Computed values

Q: What does r2SCAN+SOC give for TaNb7N12 (space group Pm) (remark: doubtful: it includes the strain energy of another functional's geometry)?
A: The E_mix (ref. Ta2N3 and Nb2N3, both Pnma) is -1.190 meV/atom.